DFT results

Ru(acac)3 adsorbed on Ru(10-15) precovered with 5.9 CO per nm², 1.69 nm² cell, acac: acetylacetonate
functional: rev-vdW-DF2
shortest adsorbate-surface Ru-Ru bond length: 2.56 angstrom
smallest bond length between O of the adsorbate and Ru of the surface: 2.04 angstrom
smallest bond length between C of the adsorbate and Ru of the surface: 2.16 angstrom
smallest bond length between H of the adsorbate and Ru of the surface: 1.84 angstrom
max. C-C bond length (adsorbate): 1.51 angstrom
longest ruthenium-oxygen bond length in the adsorbate: 2.16 angstrom